DFT results

| Compound | Space group | System | Method | Remark | ΔE_sub [eV] |
|---|---|---|---|---|---|
| Pt2Pd3 | I4/mmm | Li substituting for Pd (next to 8 Pd and 4 Pt), 1 in 15 | HSE06 | - | -1.53 |
| NbWSi2C4 | P3m1 | B substituting for C (next to 1 Si and 3 W), 1 in 16 | AM05 | doubtful: it includes the strain energy of another functional's geometry | 0.54 |
| RhTi₂ | I4/mmm | W_Rh, 1-in-9 replacement | PBEsol | - | 2.06 |
| NbS | P3m1 | B substituting for S, 1 in 18 | HSE06 | - | 0.15 |
| In | P63/m | Pb substituting for In (8-fold site), 1 in 24 | HSE06 | doubtful: the cells may differ in a second way, such as a distortion that only some of them made, so their differences needn't come from the stated change | 0.00 |
| FeSc₃Si₃ | C2/m | Co_Fe, 1-in-6 replacement | PET-OMat-S (machine-learned potential) | - | -0.36 |
| Fe2GaAl | Pm-3m | Cu substituting for Ga (site 1 of 2), 1 in 8 | MACE-MPA-0 (machine-learned potential) | - | 0.60 |
| PtRhYSi₂ | Cmme | Ca_Y, 1-in-6 replacement | HSE06 | doubtful: it includes the strain energy of another functional's geometry | 1.09 |
| L12 TiPd3 | Pm-3m | Pt substituting for Ti, 1 in 8 | MACE-MPA-0 (machine-learned potential) | - | 1.86 |
| Cr₂Ti | Fd3̄m | Y_Ti, 1-in-8 replacement | optB88-vdW | doubtful: it includes the strain energy of another functional's geometry | 2.05 |
| PtNbSi | Pnma | Zn_Pt, 1-in-8 replacement | PBEsol | - | 1.43 |
| ordered GeS₀.₁₂₅Se₀.₈₇₅ | Pm | As_Se (site 3 of 5), 1-in-14 replacement | r2SCAN+rVV10 | - | 1.33 |